Within DFT-PBE, β-Li3O4P (uniaxially strained by +2.4% along [001]) is found to have a longest distance from Li to its first shell of neighbours of 2.048 Å and a mean transverse strain of -0.460 %.
Within DFT-PBEsol, monoclinic Co2GaLiO4 (C2/m) ((001) in-plane biaxial strain of +3%) is found to have a longest distance from Li to its first shell of neighbours of 2.111 Å and a strain normal to the (001) plane of -2.752 %.
Within DFT-PBEsol, LiSb2 (Cmcm) (+1.5% biaxial strain in the (100) plane) is found to have a longest distance from Li to its first shell of neighbours of 3.280 Å.
Within DFT-PBEsol, orthorhombic Ag3LiS2 (Ibam) (uniaxially strained by -1.5% along [100]) is found to have a longest distance from Li to its first shell of neighbours of 2.418 Å.
Within DFT-PBEsol, monoclinic Co3LiO6 (C2/m) ((001) in-plane biaxial strain of -2%) is found to have a longest distance from Li to its first shell of neighbours of 2.158 Å and a strain normal to the (001) plane of 1.483 %.
monoclinic LiMn2NaS4 (Pm) ((001) in-plane biaxial strain of -3%) was studied in DFT-PBE, where its longest distance from Li to its first shell of neighbours equals 2.340 Å and its strain normal to the (001) plane equals 2.086 %.
monoclinic BLiSe2 (Cm) (at 15 GPa) was studied in DFT-PBEsol, where its longest distance from Li to its first shell of neighbours equals 2.400 Å and its change in volume equals -24.82 %.
monoclinic LiNbO3 (C2/m) (uniaxially strained by -1.6% along [010]) was studied in DFT-PBEsol, where its longest distance from Li to its first shell of neighbours equals 2.095 Å and its mean transverse strain equals 0.143 %.